Q: What does r²SCAN with HSE06 band edges give for the point defect Cu$_{\mathrm{Zr}}$ in ZrO$_{2}$ (zirconium oxide) (space group P4$_{2}$/nmc) (remark: such peaks were too low in GaN; this method missed its lab check on levels)?
A: The PL peak position for radiative electron capture by the -1 charge state is 2.82 eV.

Task: estimate the r²SCAN+rVV10 result for one H2 molecule in amorphous Si$_{40}$C$_{44}$H$_{60}$ (SiC:H, [H] = 42 at.%) (at one cell's bottleneck, centred 1.78 Å from the nearest atom of the undisturbed glass, closest contact H to H 1.68 Å) (remark: not checked against measurements; the glass is a bond-switching model).
Answer: permeation barrier (highest point on the lowest-barrier path through the glass, relative to the free gas) 0.45 eV, activation energy for diffusion, from the most stable site to the top of the easiest path through the glass 0.53 eV and zero-point contribution to the permeation barrier 0.10 eV